Computed values

Task: estimate the DFT (PBEsol) result for Nb2PN (P63/mmc).
Answer: V/N 13 Å³/atom

Q: What does DFT (r2SCAN) give for Nb2Pd3Pt3 (No. 59) (superlattice period 2 + 2)?
A: The calculated electronic band gap is 0.0 eV.

Q: What does DFT (PBEsol) give for ordered InSe0.5S0.5 (No. 129) (superlattice period 4 + 4) (remark: doubtful: the k-mesh, or the interpolation on it, may be too coarse)?
A: The mean density of states in a window of roughly ±0.4 eV centred on EF is 0.415 states/eV per atom.

Q: What does DFT (r2SCAN) give for CdCsS3Sc (No. 63)?
A: The V/N is 27 Å³/atom.

Task: estimate the DFT (PBEsol) result for AlAu2 (No. 62).
Answer: mean density of states in a window of roughly ±0.4 eV centred on EF 0.208 states/eV per atom

Q: What does MACE-MPA-0 (machine-learned potential) give for BaGaGePtSn (No. 38) (superlattice period 2 + 2)?
A: The V/N is 24 Å³/atom.

Q: What does hybrid DFT (HSE06) give for MnWO4 (P2/c) (remark: not the ground state)?
A: The E_f is -2.2 eV atom⁻¹.
In the lab, it shows a formation enthalpy of -312 kcal/mol, or -2.255 eV/atom (huebnerite, 298 K).

Task: estimate the MS-PBEl result for CaPt2Sb2 (No. 129) (remark: doubtful: it includes the strain energy of another functional's geometry).
Answer: E_f -0.8 eV atom⁻¹

Q: What does DFT (PBEsol) give for Au2Cr3V3 (No. 155) (superlattice period 1 + 1)?
A: The E_f is 0.1 eV atom⁻¹.

Task: estimate the DFT (PBEsol) result for Co2Ir3Pt (No. 156).
Answer: E_f 0.1 eV atom⁻¹

Q: What does DFT (PBEsol) give for Ni3Sn (No. 59)?
A: The E_f is -0.2 eV atom⁻¹.
When Ni3Sn (MgCd3 type, P63/mmc) is measured, the formation enthalpy is -0.267 eV/atom (298 K).

Task: estimate the MACE-MPA-0 (machine-learned potential) result for Al5Co6Ge (No. 65).
Answer: compression modulus 194 GPa